First-principles data

formula & space group & system & method & remark & result \\
\hline
cubic TiN & No. 225 & scandium on the titanium sublattice at the γ$_{us}$ configuration for (110) slip by 1/2[1-10] & r²SCAN & - & Bader charge of Sc (on the site nearest the fault plane) 1.73 e; distance from Sc to its nearest atom (on the site nearest the fault plane) 2.047 Å; Bader charge of Sc (far from the fault) 1.78 e; distance from Sc to its nearest atom (far from the fault) 2.149 Å; relaxation volume (far from the fault) 3.2 Å³ \\
lone Sc atom on free-standing graphene with a divacancy edge-decorated by one H per rim atom (4 rim atoms) & - & at its final position after adsorption & r2SCAN+rVV10 & - & Bader charge of Sc 1.65 e; Hirshfeld moment of Sc 0.00 μB; net spin moment 0 μB; shortest Sc-H distance 2.12 Å; shortest Sc-C distance 2.24 Å \\
one scandium atom on an unsupported 1H-phase WSe$_{2}$ monolayer with one selenium vacancy on the upper side & - & relaxed adsorption configuration, approached from below & r2SCAN+rVV10 & - & Bader charge of Sc 1.36 e; Hirshfeld moment of Sc 0.81 μB; net spin moment 1 μB; shortest Sc-Se distance 2.51 Å; shortest Sc-W distance 3.29 Å \\
cubic Sc$_{2}$O$_{3}$ & No. 206 & nitrogen dopant on an oxygen site, in the q = -1 charge state & r²SCAN & - & Bader charge of Sc (one atom 2.0 Å from the defect's centre) 2.02 e; Bader charge of Sc (mean over 3 atoms 2.1 Å from the defect's centre) 2.02 e; Bader charge of O (mean over 4 atoms 2.8 Å from the defect's centre) -1.38 e; Bader charge of O (one atom 2.9 Å from the defect's centre) -1.38 e; Bader charge of O (mean over 2 atoms 3.2 Å from the defect's centre) -1.38 e; Bader charge of O (mean over 2 atoms 3.3 Å from the defect's centre) -1.38 e \\
cubic Al$_{3}$Sc & No. 221 & Sc_Al at the (111) APB, displacement vector 1/2[1-10] & r2SCAN (VASP) & - & Bader charge of Sc (on the site nearest the fault plane) 1.2 e; shortest Sc-Al distance (on the site nearest the fault plane) 2.851 Å; displacement of Sc off its site (on the site nearest the fault plane) 0.03 Å; Bader charge of Sc (far from the fault) 1.2 e; shortest Sc-Al distance (far from the fault) 2.906 Å; displacement of Sc off its site (far from the fault) 0.01 Å \\
Mo & Im-3m & Sc on Mo's site at the coherent twin boundary on (112) & r²SCAN & - & Bader charge of Sc (on the site nearest the fault plane) 1.39 e; distance from Sc to its nearest atom (on the site nearest the fault plane) 2.79 Å; Bader charge of Sc (far from the fault) 1.36 e; distance from Sc to its nearest atom (far from the fault) 2.776 Å; relaxation volume (far from the fault) 3.0 Å³ \\
hexagonal GaN & No. 186 & scandium on a gallium site at an I2-type (0001) stacking fault, in the q = 0 charge state & r²SCAN & - & Bader charge of Sc (on the site nearest the fault plane) 1.89 e; distance from Sc to its nearest atom (on the site nearest the fault plane) 2.054 Å; Bader charge of Sc (far from the fault) 1.90 e; distance from Sc to its nearest atom (far from the fault) 2.055 Å; relaxation volume (far from the fault) 5.7 Å³ \\
Sc atom dissolved interstitially in amorphous Al$_{2}$O$_{3}$ & - & q = +3, average of the lowest-energy sites of the cells & r²SCAN & a learned potential made the glass & Bader charge of Sc 2.12 e; net spin moment 0 μB \\